1. inverse spinel dizinc stannate [Imma]: Boltzmann equation in the hybrid HSE06 fractional contribution of the wave-like channel to κph at T = 300 K (BTE, HSE06 force constants) 4.00 %, κL anisotropy (max/min) at 300 K from the HSE06 phonon BTE 1.32, phonon thermal conductivity κph in the direction where it is lowest, from the Boltzmann equation with HSE06 at 300 K 10.83 W/(m K), mean relative phonon linewidth at 300 K (BTE, HSE06) 2.30 %, mean phonon thermal conductivity at 300 K from Boltzmann transport with the HSE06 hybrid functional 12.03 W/(m K), HSE06 mean lattice thermal conductivity κ_lat at 300 K including boundary scattering in 20 nm grains 3.52 W/(m K)
2. BaNi2As2O8 [R-3]: Boltzmann equation in the hybrid HSE06 fractional contribution of the wave-like channel to κph at T = 300 K (BTE, HSE06 force constants) 13.50 %, mean relative phonon linewidth at 300 K (BTE, HSE06) 3.09 %